Calculated properties

Q: What does ωB97M-V//PBE0-D3(BJ) give for the gas-phase reaction SiH3(NSi2H6) → SiH2 + disilazane (NSi2H6: disilylamido) (remark: not checked against measurements)?
A: The reaction enthalpy at 298 K is 279.7 kJ/mol, the Gibbs energy of reaction at 298 K and 1 bar is 232 kJ/mol, the Gibbs energy of reaction at 500 K and 1 bar is 199 kJ/mol and the Gibbs energy of reaction at 700 K and 1 bar is 167 kJ/mol.

Q: What does HSE06 on r²SCAN geometries give for a Zn atom (bonded to 4 O; 2.20 Å from the defect) at an O vacancy (charge 0; the missing O was bonded to 3 In and 1 Zn; nearest metals In at 1.3 Å, In at 2.1 Å, Zn at 2.2 Å, In at 2.9 Å and Ga at 3.0 Å) in amorphous InGaZnO4 (remark: such values missed their lab check; a learned potential made the glass)?
A: The quadrupole coupling C_Q of ⁶⁷Zn is -18.3 MHz.

Task: estimate the DFT (r2SCAN) result for an O atom (bonded to 1 In, 1 Ga and 2 Zn; to 1 In, 1 Ga and 1 Zn without the defect; 2.71 Å from the defect) at an O vacancy holding one H (charge -1; as H on metal; the missing O was bonded to 1 In, 1 Ga and 2 Zn; nearest metals Ga at 1.9 Å, Zn at 2.0 Å, Zn at 2.3 Å, In at 2.9 Å and Zn at 3.5 Å) in amorphous oxide with a metal composition of In:Ga:Zn = 1:3:6 (remark: such values missed their lab check; a learned potential made the glass; it may ionize in a larger cell; metals trap two of the electrons, and in HSE06 such forms are almost never as stable as charge +1).
Answer: quadrupole coupling C_Q of ¹⁷O 4.35 MHz and field-gradient asymmetry η 0.44

Q: What does TASK give for an O vacancy with added NH near the interface of amorphous SiO2 on amorphous InGaZnO4 (1.2 Å into the amorphous InGaZnO4 from interface 2) (remark: one site in one model; one charge is only metastable; the glass itself may hold the carrier; the same calculation in HSE06 missed its lab check)?
A: The transition level above valence band of amorphous InGaZnO4 (+1/0) is -0.72 eV.

Task: estimate the r²SCAN+rVV10//rev-vdW-DF2 result for the formation of C* and N* from surface-bound CN on the (111) facet of Rh with preadsorbed C at an areal density of 4.0 nm⁻² (periodic surface cell of 1.01 square nanometres) (remark: the same calculation in rev-vdW-DF2 missed its lab check on clean surfaces' barriers; the layer rearranges into a higher form than its reference, and a lower one may exist; the slab's lower magnetic state isn't used).
Answer: activation barrier from the adsorbed reactant 1.92 eV

Task: estimate the LAK on r²SCAN geometries result for an In atom (bonded to 5 O; 2.52 Å from the defect) at interstitial H (charge -1; as a hydroxyl; nearest metals In at 2.5 Å, Zn at 2.6 Å, Ga at 2.6 Å, In at 2.6 Å and In at 3.0 Å) in amorphous oxide with a metal composition of In:Ga:Zn = 2:1:1 (remark: such values missed their lab check, which had only other elements; a learned potential made the glass; it may ionize in a larger cell; metals trap two of the electrons, and in HSE06 such forms are almost never as stable as charge +1; includes a lasting rearrangement of the glass; the sign means little, as η is near 1).
Answer: quadrupole coupling C_Q of ¹¹⁵In 119 MHz

Task: estimate the DFT (r2SCAN) result for V_O + 2 H near the a-HfO<sub>2</sub>/a-InGaZnO<sub>4</sub> interface (depth in a-InGaZnO<sub>4</sub> = 6.3 Å, relative to interface 1) (remark: one site in one model; the passivant doesn't stay bonded at the defect; this method missed its lab check).
Answer: O-H bond length (charge state +4) 0.966 Å, harmonic O-H stretch wavenumber (charge state +4) 3765 cm-1, anharmonic O-H stretch wavenumber (charge state +4) 3596 cm-1, harmonic O-D stretch wavenumber (charge state +4) 2741 cm-1 and anharmonic O-D stretch wavenumber (charge state +4) 2650 cm-1

Task: estimate the HSE06 ΔSCF result for a Si atom (bonded to 3 O at 1.62 to 1.66 Å and 1 Si at 2.55 Å; 1.4 Å from the defect's centre; 5.1 Å into the amorphous SiO2 from the interface) at an O vacancy (charge 0; 3.8 Å into the amorphous SiO2 from the interface) in a stack of Si(111)–SiO<sub>2</sub> interface (remark: atoms' shifts narrowly missed their lab check; one small model of the interface; the frozen core made Si's shifts 12% too large in test molecules).
Answer: core-level Si 2p binding-energy shift (relative to the same atom without the defect) -0.70 eV